Calculated properties

When diffusion of the Si vacancy along the (211) twin boundary in C11b WSi2 is calculated with RPBE (remark: not checked against measurements), the segregation energy from the same defect in bulk WSi2 (negative if bound) is -0.86 eV.